Simulation summary

With r2SCAN, we obtain for trigonal Be5Mn (space group P-3m1, #164) a volume of 9 Å³/atom.